Simulation summary

With rVV10, we obtain for SbNbSe4 (space group P2/m) an electronic DOS in a window of about ±0.2 eV centered on the Fermi energy of 0.217 states/eV per atom.

Calculations on Al4GaAs5 (space group Cm) with r²SCAN yield a lattice parameter along the a axis of 6.944 Å, a lattice constant b of 4.021 Å, a lattice parameter c of 16.52 Å, a crystallographic density Dx of 4.015 g/cm³, a ⟨dNN⟩ of 2.455 Å and a mean nearest-neighbour (NN) distance of aluminum for a coordination number of 4 of 2.457 Å.

With PBEsol, we obtain for WMoSi4 (space group Cmmm) (remark: doubtful) an electronic DOS in a window of about ±0.2 eV centered on the Fermi energy of 0.089 states/eV per atom.

With PBEsol, we obtain for a (001) film of Pt2GeSi (about 7 Å thick (on the ordered crystal's own axes), with Pb for the outermost Ge) an electronic DOS in a window of about ±0.2 eV centered on the Fermi energy of 0.386 states/eV per atom.

With PET-OMAD-S (machine-learned potential), we obtain for Ba3SrBi2 (space group Immm) a minimum optical phonon frequency ω_min at the Γ point (imaginary modes negative) of 34.98 cm⁻¹.

With r²SCAN, we obtain for an indium atom occupying a germanium lattice site in TiGeO4 (space group Cmmm) (1 in 4) an energy of substitution of 2.23 eV.

With PET-OMat-S (machine-learned potential), we obtain for a neutral tin-on-sulfur antisite (next to 3 Zr) in ZrSnS2Te2 (space group P3m1) (24-atom cell, from the pure elements) (remark: doubtful: it includes the strain energy of another functional's geometry) an E_f of 2.54 eV.

Calculations on In2GaSb3 (space group I-4m2) with PET-OMat-S (machine-learned potential) yield an E_form of -0.11 eV atom⁻¹.

With r²SCAN+SOC, we obtain for Cu2TeSe (space group P-6m2) an electronic DOS in a window of about ±0.2 eV centered on the Fermi energy of 0.549 states/eV per atom.

Calculations on a neutral tungsten monovacancy in WMoSeTe3 (space group P3m1) (24-atom cell, from the pure elements) with rev-vdW-DF2 yield an E_f of 2.21 eV.

Calculations on the BeZnO2 (11-20) surface (space group P3m1) (8.9 Å film) with PBE yield a ⟨dNN⟩ of 1.693 Å, a slab thickness between the outermost nuclei of 7.831 Å and a min. internuclear distance of 1.549 Å.

With HSE06@PBE, we obtain for the (11-20) surface of CuPt-ordered InAlP2 (space group R3m) (6.0 Å film) a valence band maximum below the vacuum level of 5.88 eV.

With PBE, we obtain for tetragonal HfO2 (remark: doubtful: it includes the strain energy of another functional's geometry) an E_form of -3.48 eV atom⁻¹. Measurements on HfO2 (phase not stated) find a formation enthalpy of -1145 kJ/mol (298 K).

With r²SCAN, we obtain for the Cs2O (11-20) surface (space group R-3m) (6.4 Å film) an E_vac − E_CBM of 1.28 eV. Experimentally, Cs2O (R-3m) has an electron affinity of 0.6 eV.

Calculations on a neutral C interstitial in Ti5Ge3 (space group P63/mcm) (32-atom cell) with PBEsol yield an electronic DOS in a window of about ±0.4 eV centered on the Fermi energy of 0.702 states/eV per atom.

Calculations on Sb substituting for Sn (next to 3 Si and 1 Sn) in Sn2Ge3Si3 (space group P1) (1 in 8) with PBE (remark: doubtful) yield an energy of substitution of 0.40 eV.

Calculations on the L12 PdAu3 (1 1 1) surface (space group Pm-3m) (7.0 Å film) with PBE (remark: doubtful: it includes the strain energy of another functional's geometry) yield a surface formation energy of 0.78 J/m2.

With PBEsol+D3, we obtain for AgBiPCl (space group R3m) (remark: doubtful) an electron effective mass of 0.45 m₀.

With PBEsol, we obtain for a neutral scandium monovacancy (site 1 of 2) in Sc2InGaO6 (space group R3) (40-atom cell) a net spin magnetic moment per cell of 3 Bohr magnetons and a largest atomic spin magnetic moment of 0.402 Bohr magnetons.

Calculations on a neutral S-on-W antisite (next to 3 S and 3 Se) in W2SSe3 (space group P3m1) (24-atom cell) with r²SCAN+rVV10 (remark: doubtful: the moment doesn't fit the electron count, so bands are partly filled on this k-mesh) yield a net spin magnetic moment per cell of 0.520 Bohr magnetons and a largest atomic spin magnetic moment of 0.081 Bohr magnetons.

With PBE+D3(BJ), we obtain for a free-standing 2D crystal of BiSbTe3 (space group P2/m) (2 layers) (remark: doubtful) a cleavage energy Ecl of 0.36 J/m2.

With PBE, we obtain for a boron atom occupying a silicon lattice site (next to 4 Si) in SiSn (space group I-4m2) (6.67% B) (remark: doubtful) an electronic DOS in a window of about ±0.4 eV centered on the Fermi energy of 0.186 states/eV per atom.

Calculations on the In2GaP3 (1 0 0) surface (space group I-4m2) (10.1 Å film) with PBEsol yield an E_vac − E_CBM of 4.28 eV.

Calculations on a vanadium atom occupying a titanium lattice site in Hf2TiC3 (space group P2/m) (1 in 4) with PBEsol yield a lattice parameter along the a axis of 4.511 Å, a lattice constant b of 4.502 Å, a lattice parameter c of 7.117 Å, an avg. dopant–NN distance (6 neighbors) of 2.213 Å and a change in average atomic volume of -0.845 %.

With PBE, we obtain for a neutral F interstitial in Li2TaNbO6 (space group R3) (40-atom cell) a net spin magnetic moment per cell of 1 Bohr magnetons and a largest atomic spin magnetic moment of 0.086 Bohr magnetons.

With PBEsol, we obtain for a germanium atom occupying a phosphorus lattice site in InAlPSb (space group Pmm2) (1 in 8) a calculated gap between the highest occupied and lowest unoccupied levels of 0.000 eV.

Calculations on a free-standing 2D crystal of Sn3GeSSe7 (space group Pm) (1 layer) with PBE0@PBE yield a calculated bandgap of 1.84 eV.

Calculations on the (001) surface of B20 MnSi (space group P213) (6.7 Å film) with LDA yield a magnetic moment per atom of 0.80 Bohr magnetons per atom.

With PBEsol, we obtain for a neutral tin monovacancy (next to 4 Ge) in Sn2Ge7Si3 (space group P3m1) (36-atom cell) (remark: doubtful: the moment doesn't fit the electron count, so bands are partly filled on this k-mesh) a calculated gap between the highest occupied and lowest unoccupied levels of 0.000 eV.

Calculations on a neutral yttrium monovacancy in Cs2AgYF6 (space group Fm-3m) (40-atom cell, from the pure elements) with PW91 (remark: doubtful: it includes the strain energy of another functional's geometry) yield an E_f of 11.32 eV.

Calculations on a neutral oxygen monovacancy (site 3 of 6) in HfZr3O8 (space group Amm2) (24-atom cell, from the pure elements) with PBEsol yield an E_f of 6.21 eV.

With HSE06@PBE, we obtain for a neutral magnesium-on-cadmium antisite in MgCdS2 (space group P3m1) (36-atom cell) a calculated widest band gap in the vicinity of the Fermi level of 3.041 eV and a calculated gap between the highest occupied and lowest unoccupied levels of 3.041 eV.